Crystal & Symmetry & Case & Functional & Remark & Result \\
\hline
Ru & P63/mmc & ordered alloy with Zn on 1 of 16 Ru sites, neutral Ru15Zn cell of symmetry P-6m2, in tension along [0001], other stresses relaxed & DFT (r2SCAN) & run without spin, though a magnetic state lies lower at the highest stress & ε$_{trans}$ along [2$\bar{1}$$\bar{1}$0] at ε$_{axial}$ = +15% -2.9 %; ε$_{trans}$ along [2$\bar{1}$$\bar{1}$0] at ε$_{axial}$ = +17.5% -3.3 % \\
wolfram & Im$\bar{3}$m & ordered alloy formed by replacing 1 out of every 16 W atoms with Ru, uncharged W$_{15}$Ru ordered cell, symmetry Pm-3m, pulled along [100] under uniaxial stress & DFT (r2SCAN) & - & ε$_{trans}$ along [010] at ε$_{axial}$ = +13.4% -4.1 %; ε$_{trans}$ along [010] at ε$_{axial}$ = +15% -4.7 %; ε$_{trans}$ along [010] at ε$_{axial}$ = +17.5% -5.8 % \\
dititanium nitride & P4$_2$/mnm & anti-rutile-type structure, in tension along [001], other stresses relaxed & DFT (r2SCAN) & - & transverse strain perpendicular to the loading direction and to [100] at 1% tensile strain -0.2 %; transverse strain perpendicular to the loading direction and to [100] at 2.5% tensile strain -0.5 %; transverse strain perpendicular to the loading direction and to [100] at 5% tensile strain -1.0 %; transverse strain perpendicular to the loading direction and to [100] at 7.5% tensile strain -1.5 %; transverse strain perpendicular to the loading direction and to [100] at 10% tensile strain -2.0 %; transverse strain perpendicular to the loading direction and to [100] at 12.5% tensile strain -2.6 % \\
CuZn & Pm$\bar{3}$m & tensile axis ∥ [100], all other σ$_{ij}$ = 0 & DFT (r2SCAN) & - & ε$_{trans}$ along [010] at ε$_{axial}$ = +7.5% -3.5 % \\
CuBe & Pm$\bar{3}$m & tensile axis ∥ [110], all other σ$_{ij}$ = 0 & DFT (r2SCAN) & - & transverse strain perpendicular to the loading direction and to [001] at 1% tensile strain 0.2 %; transverse strain perpendicular to the loading direction and to [001] at 2.5% tensile strain 0.5 %; transverse strain perpendicular to the loading direction and to [001] at 5% tensile strain 1.0 % \\
elemental rhodium & Fm$\bar{3}$m & under uniaxial compression along [110], all other stress components relaxed & DFT (r2SCAN) & past the first instability in r2SCAN & ε$_{trans}$ (⊥ load, ⊥ [001]) at ε$_{axial}$ = −19% 2.2 %; ε$_{trans}$ (⊥ load, ⊥ [001]) at ε$_{axial}$ = −20% 2.7 %; ε$_{trans}$ (⊥ load, ⊥ [001]) at ε$_{axial}$ = −22% 3.6 % \\
aluminium nitride & P6$_3$mc & ordered alloy formed by replacing 1 out of every 4 Al atoms with B, wurtzite structure, neutral Al3BN4 cell of symmetry Cm, B fills whole (0001) planes, in tension along [0001], other stresses relaxed & DFT (r2SCAN) & the cell distorts with no load, and only one orientation of that was followed; B has broken a bond, so the cell is no longer wurtzite & transverse strain perpendicular to the loading direction and to [$\bar{1}$2$\bar{1}$0] at 1% tensile strain -0.2 %; transverse strain perpendicular to the loading direction and to [$\bar{1}$2$\bar{1}$0] at 2.5% tensile strain -0.5 %; transverse strain perpendicular to the loading direction and to [$\bar{1}$2$\bar{1}$0] at 5% tensile strain -1.1 %; transverse strain perpendicular to the loading direction and to [$\bar{1}$2$\bar{1}$0] at 7.5% tensile strain -1.5 %; transverse strain perpendicular to the loading direction and to [$\bar{1}$2$\bar{1}$0] at 10% tensile strain -2.0 %; transverse strain perpendicular to the loading direction and to [$\bar{1}$2$\bar{1}$0] at 12.5% tensile strain -2.4 % \\
nickel disilicide & Fm$\bar{3}$m & C1 (fluorite) structure, fully relaxed tensile deformation in the [110] direction & DFT (r2SCAN) & - & ε$_{trans}$ along [001] at ε$_{axial}$ = +1% -0.8 %; ε$_{trans}$ along [001] at ε$_{axial}$ = +2.5% -1.9 %; ε$_{trans}$ along [001] at ε$_{axial}$ = +5% -3.4 %; ε$_{trans}$ along [001] at ε$_{axial}$ = +7.5% -4.6 %; ε$_{trans}$ along [001] at ε$_{axial}$ = +10% -5.3 %; ε$_{trans}$ along [001] at ε$_{axial}$ = +12.5% -5.8 % \\
titanium(III) nitride & Fm$\bar{3}$m & ordered alloy formed by replacing 1 out of every 8 N atoms with Si, neutral Ti8N7Si cell of symmetry Fm-3m, in tension along [100], other stresses relaxed & DFT (r2SCAN) & - & ε$_{trans}$ along [010] at ε$_{axial}$ = +1% -0.2 %; ε$_{trans}$ along [010] at ε$_{axial}$ = +2.5% -0.4 %; ε$_{trans}$ along [010] at ε$_{axial}$ = +5% -0.8 %; ε$_{trans}$ along [010] at ε$_{axial}$ = +7.5% -1.2 %; ε$_{trans}$ along [010] at ε$_{axial}$ = +10% -1.5 %; ε$_{trans}$ along [010] at ε$_{axial}$ = +12.5% -1.9 % \\
barium difluoride & Fm$\bar{3}$m & C1 (fluorite) structure, fully relaxed tensile deformation in the [110] direction & DFT (r2SCAN) & past the first instability in r2SCAN & transverse strain perpendicular to the loading direction and to [001] at 32.5% tensile strain -5.8 % \\
dipalladium silicide & P$\bar{6}$2m & Fe$_2$P prototype, [10$\bar{1}$0] tensile loading, all other stresses zero & DFT (r2SCAN) & past the first instability in r2SCAN & ε$_{trans}$ along [$\bar{1}$2$\bar{1}$0] at ε$_{axial}$ = +20% 1.1 %; ε$_{trans}$ along [$\bar{1}$2$\bar{1}$0] at ε$_{axial}$ = +22.5% 0.8 %; ε$_{trans}$ along [$\bar{1}$2$\bar{1}$0] at ε$_{axial}$ = +25% 0.3 %; ε$_{trans}$ along [$\bar{1}$2$\bar{1}$0] at ε$_{axial}$ = +27.5% -0.2 %; ε$_{trans}$ along [$\bar{1}$2$\bar{1}$0] at ε$_{axial}$ = +30% -0.8 %; ε$_{trans}$ along [$\bar{1}$2$\bar{1}$0] at ε$_{axial}$ = +32.5% -1.5 % \\
platinum dialuminide & Fm$\bar{3}$m & cubic fluorite, constant equitriaxial tension of 2 GPa plus stretching along [111], other σ components relaxed, Δσ and Δε taken from the equitriaxial state & DFT (r2SCAN) & past the first instability in r2SCAN & ε$_{trans}$ along [1$\bar{1}$0] at ε$_{axial}$ = +17.5% -5.8 %; ε$_{trans}$ along [1$\bar{1}$0] at ε$_{axial}$ = +20% -6.5 %; ε$_{trans}$ along [1$\bar{1}$0] at ε$_{axial}$ = +22.5% -7.2 %; ε$_{trans}$ along [1$\bar{1}$0] at ε$_{axial}$ = +25% -7.6 %; ε$_{trans}$ along [1$\bar{1}$0] at ε$_{axial}$ = +27.5% -8.0 %; ε$_{trans}$ along [1$\bar{1}$0] at ε$_{axial}$ = +30% -8.2 % \\